Computed values

At the DFT (r2SCAN) level, RbNaB2F8 in R-3m, No. 166 shows a minimum boron–fluorine bond distance d_min of 1.39 Å, a minimum sodium–fluorine bond distance d_min of 2.37 Å and a minimum rubidium–fluorine bond distance d_min of 2.91 Å.

According to DFT (r2SCAN), Ga8ZnAg6 in R-3, No. 148 has a nearest-neighbour Ga–Ga distance of 2.63 Å, a minimum silver–gallium bond distance d_min of 2.64 Å and a minimum silver–zinc bond distance d_min of 2.79 Å.

According to DFT (r2SCAN), Ba8PtSi2O14 in C2/m has a minimum silicon–oxygen bond distance d_min of 1.63 Å, a minimum platinum–oxygen bond distance d_min of 2.05 Å and a minimum barium–oxygen bond distance d_min of 2.57 Å.

According to r2SCAN+rVV10, AgTe2 in Pa-3, No. 205 has a nearest-neighbour Te–Te distance of 2.72 Å and a minimum silver–tellurium bond distance d_min of 2.91 Å.

According to r2SCAN+rVV10, PuAgH2Br8 in P-1, No. 2 has a minimum hydrogen–bromine bond distance d_min of 1.45 Å, a minimum silver–bromine bond distance d_min of 2.67 Å and a minimum plutonium–bromine bond distance d_min of 2.73 Å.

At the r2SCAN+rVV10 level, CuGd2FrS4 in Cmcm, No. 63 shows a minimum copper–sulfur bond distance d_min of 2.33 Å, a minimum gadolinium–sulfur bond distance d_min of 2.72 Å and a minimum francium–sulfur bond distance d_min of 3.38 Å.

At the r2SCAN+rVV10 level, P2N7H12Br in P-1, No. 2 shows a minimum nitrogen–hydrogen bond distance d_min of 1.01 Å, a minimum phosphorus–nitrogen bond distance d_min of 1.59 Å and a minimum hydrogen–bromine bond distance d_min of 2.38 Å.

At the DFT (r2SCAN) level, Co3Pt12Zn in P4/mmm shows a minimum cobalt–platinum bond distance d_min of 2.72 Å, a nearest-neighbour Pt–Pt distance of 2.73 Å and a minimum platinum–zinc bond distance d_min of 2.74 Å.

At the r2SCAN+rVV10 level, C14H16B2FeO4 in C2/m, No. 12 shows a minimum hydrogen–carbon bond distance d_min of 1.08 Å, a minimum boron–oxygen bond distance d_min of 1.37 Å, a nearest-neighbour C–C distance of 1.42 Å and a minimum iron–carbon bond distance d_min of 2.03 Å.

According to DFT (r2SCAN), BiAgSr3O6 in R-3c, No. 167 has a minimum bismuth–oxygen bond distance d_min of 2.11 Å, a minimum strontium–oxygen bond distance d_min of 2.51 Å and a minimum silver–oxygen bond distance d_min of 2.53 Å.

According to r2SCAN+U+rVV10, MnLiBr4 in P-1, No. 2 has a minimum manganese–bromine bond distance d_min of 2.47 Å and a minimum lithium–bromine bond distance d_min of 2.63 Å.

At the DFT (r2SCAN) level, Zn4PdLa5 in P4/mmm, No. 123 shows a minimum lanthanum–palladium bond distance d_min of 3.18 Å and a minimum lanthanum–zinc bond distance d_min of 3.23 Å.

According to r2SCAN+U, WLiKF6 in C2/c, No. 15 has a minimum tungsten–fluorine bond distance d_min of 1.95 Å, a minimum lithium–fluorine bond distance d_min of 1.97 Å and a minimum potassium–fluorine bond distance d_min of 2.62 Å.

At the DFT (r2SCAN) level, Al5Ni6Mn in Cmmm, No. 65 shows a minimum nickel–aluminum bond distance d_min of 2.46 Å and a minimum manganese–nickel bond distance d_min of 2.50 Å.

According to DFT (r2SCAN), AuZr2Sc in Immm, No. 71 has a minimum scandium–gold bond distance d_min of 2.93 Å and a nearest-neighbour Zr–Zr distance of 2.94 Å.

At the r2SCAN+U+rVV10 level, VCuTl2Cl6 in P-3m1, No. 164 shows a minimum vanadium–chlorine bond distance d_min of 2.40 Å, a minimum copper–chlorine bond distance d_min of 2.48 Å and a minimum thallium–chlorine bond distance d_min of 3.37 Å.

At the DFT (r2SCAN) level, Tl3LiO4 in I-42m, No. 121 shows a minimum lithium–oxygen bond distance d_min of 2.03 Å and a minimum thallium–oxygen bond distance d_min of 2.19 Å.

At the r2SCAN+rVV10 level, C15H17ClCuN2O2 in P-1, No. 2 shows a minimum hydrogen–oxygen bond distance d_min of 0.98 Å, a minimum hydrogen–carbon bond distance d_min of 1.08 Å, a minimum nitrogen–carbon bond distance d_min of 1.29 Å, a minimum carbon–oxygen bond distance d_min of 1.31 Å, a nearest-neighbour C–C distance of 1.38 Å and a minimum copper–oxygen bond distance d_min of 1.91 Å.

According to DFT (r2SCAN), YbSi2 in P6/mmm has a nearest-neighbour Si–Si distance of 2.31 Å and a minimum ytterbium–silicon bond distance d_min of 3.04 Å.

According to DFT (r2SCAN), ThH2S3O12 in P-1, No. 2 has a minimum hydrogen–oxygen bond distance d_min of 0.98 Å, a minimum sulfur–oxygen bond distance d_min of 1.45 Å and a minimum thorium–oxygen bond distance d_min of 2.35 Å.

At the r2SCAN+rVV10 level, SnZrSe3S in Pmn2_1, No. 31 shows a minimum zirconium–sulfur bond distance d_min of 2.51 Å and a minimum tin–selenium bond distance d_min of 2.66 Å.

At the DFT (r2SCAN) level, KRhAs2O7 in P-1 shows a minimum arsenic–oxygen bond distance d_min of 1.67 Å, a minimum rhodium–oxygen bond distance d_min of 2.02 Å and a minimum potassium–oxygen bond distance d_min of 2.70 Å.

According to r2SCAN+U+rVV10, MnPbO3 in P2/c, No. 13 has a minimum manganese–oxygen bond distance d_min of 1.91 Å and a minimum lead–oxygen bond distance d_min of 2.29 Å.

At the DFT (r2SCAN) level, VFeLiSe3 in P2_1/m, No. 11 shows a minimum iron–selenium bond distance d_min of 2.35 Å, a minimum vanadium–selenium bond distance d_min of 2.55 Å and a minimum lithium–selenium bond distance d_min of 2.68 Å.